[PBE0-D3(BJ) on r²SCAN+rVV10 geometries] amorphous Hf2Si2O5N2, reaction Hf-N + HF → Hf-F + H-N of one molecule with one Hf-N bond, at one 2 Å bond picked as typical, with the attacked Hf bonded to 5 O and 1 N, and the leaving N to 2 Si and 1 Hf at angles of 100° and 139° to the bond (remark: a learned potential made the glass; the molecule splits at another bond first; the attacked bond doesn't fully break): calculated cell bandgap at the Γ point after the reaction = 5.29 eV